Simulation summary

Within r2SCAN+SOC, orthorhombic Si4C3Ge (Pmm2, no. 25) (+2% equibiaxial strain in (001), other strain components zero) (remark: doubtful) is found to have a strain energy per atom of 11.46 meV/atom.
Within PET-OMat-S (machine-learned potential), NbPt (Pmma) (+3.6% shear strain between [010] and [001]) is found to have a strain energy per atom of 5.037 meV/atom and a shear stress σs of 2.381 GPa.
Ag2CuAsTe4 (I-4) (+2% biaxial strain in the (110) plane) was studied in HISS, where its strain energy per atom equals 5.510 meV/atom and its average in-plane normal stress (+ tensile, − compressive) equals 1.459 GPa.
Within PET-OMat-S (machine-learned potential), cubic GaNbO4 (F-43m, no. 216) (+1.5% [110] uniaxial strain) is found to have a strain energy per atom of 0.926 meV/atom and a tension-positive uniaxial stress of 0.763 GPa.
hexagonal KAgF2 (P6_3/mmc, no. 194) (under biaxial strain of -1.5% in the (11-20) plane) was studied in r2SCAN+D3(BJ), where its strain energy per atom equals 1.249 meV/atom and its average in-plane normal stress (+ tensile, − compressive) equals -0.820 GPa.
trigonal GaAlSeS (P3m1, no. 156) (-3% equibiaxial strain in (0001), other strain components zero) was studied in DFT (LDA), where its strain energy per atom equals 18.08 meV/atom and its average in-plane normal stress (+ tensile, − compressive) equals -4.595 GPa.
Within PET-MAD-S 1.6 (machine-learned potential), TiPtSi (F-43m) (+2% biaxial strain in the (110) plane) is found to have a strain energy per atom of 12.53 meV/atom and an average in-plane normal stress (+ tensile, − compressive) of 5.648 GPa.
monoclinic IrSbP (P2_1/c, no. 14) (under biaxial strain of -1.5% in the (001) plane) was studied in r2SCAN+SOC, where its strain energy per atom equals 10.36 meV/atom and its average in-plane normal stress (+ tensile, − compressive) equals -6.075 GPa.